First-principles data

1. reaction Mo(CH2CHCH2)Cp(CO)2* → MoCp(CO)2* + CH2CHCH2* on Mo(110) precovered with 1.7 (Cp) per nm², simulation cell of 1.75 nm² in the surface plane: RPBE//rev-vdW-DF2 (remark: no saddle, as the path falls straight to the products) apparent activation energy along the proposed path, relative to the reactant in the gas phase -1.65 eV